First-principles data

compound	space group	system	functional	remark	result
cubic TiMo2Mn	No. 216	Mn-site vanadium, 1 in every 8 substituted	DFT (PBEsol)	-	density of states within about 0.4 eV of the Fermi energy 0.746 states/eV per atom
rhombohedral Mg4Pt2PdAu	No. 166	neutral missing Mg atom (14-fold site), pure-element reservoirs, 32-atom supercell	TM	doubtful: it includes the strain energy of another functional's geometry	formation energy 2.9 eV
orthorhombic Ni4GeSi3	No. 36	-	hybrid DFT (HSE06)	-	density of states within about 0.4 eV of the Fermi energy 0.200 states/eV per atom
triclinic BaAg2SnSe3Te	No. 1	Sn-site Al, 1 in every 4 substituted	DFT (r2SCAN)	-	cell length a 6.707 angstrom; lattice constant b 6.667 angstrom; c lattice constant 6.834 angstrom; average nearest-neighbor distance at the 4-coordinate dopant site 2.456 angstrom; change in average atomic volume -2.814 %
tetragonal FrK2CrO4 (100) surface	No. 121	9.6-Å-thick slab	hybrid DFT (HSE06)	doubtful: it includes the strain energy of another functional's geometry	surface energy per unit area 0.3 J/m2
monoclinic MnPdO4	No. 12	-	HISS	not the ground state	harmonic mean of the directional hole effective masses 1.706 m0; largest single-site spin moment (m_max) 2.866 μ_B
hexagonal Ti3Ir2NiAl3	No. 189	neutral antisite Al on the Ti sublattice, supercell of 27 atoms	DFT-LDA	doubtful: the average over energy may be far from the value at the Fermi level itself, and can even change the other way	density of states within about 0.4 eV of the Fermi energy 0.498 states/eV per atom
orthorhombic LaScC	No. 59	-	r2SCAN+SOC	-	density of states within about 0.4 eV of the Fermi energy 0.813 states/eV per atom
Sr2CaV2O7	Amm2	-	DFT (PBEsol)	-	E_f -2.9 eV/atom
orthorhombic potassium niobate	No. 38	Nb-site Bi, 1 in every 6 substituted	DFT (r2SCAN)	-	calculated maximum gap around the Fermi energy 1.832 eV; calculated E_LUMO − E_HOMO 1.832 eV
Zr2CuP	Amm2	neutral Zr vacancy (next to 4 Cu and 3 P), 28-atom cell, from the pure elements	DFT-LDA	doubtful: it includes the strain energy of another functional's geometry	formation energy 4.1 eV
Sr2Pt3NiAl4	P-4m2	neutral Al vacancy (site 1 of 3), 30-atom cell	hybrid DFT (HSE06)	-	density of states within about 0.4 eV of the Fermi energy 0.389 states/eV per atom
tetragonal TaNbPd	No. 129	neutral missing Ta atom, pure-element reservoirs, 24-atom supercell	DFT (PBEsol)	-	formation energy 3.1 eV
trigonal Ti2Ru2NiAl	No. 156	-	DFT (r2SCAN)	-	density of states within about 0.4 eV of the Fermi energy 0.724 states/eV per atom
tetragonal FrNa2AsS4	No. 121	S-site P, 1 in every 16 substituted	DFT (r2SCAN)	-	substitution energy E_sub 2.4 eV
As2Te3	-	sheet	hybrid DFT (HSE06)	-	calculated maximum gap around the Fermi energy 0.937 eV; calculated E_LUMO − E_HOMO 0.937 eV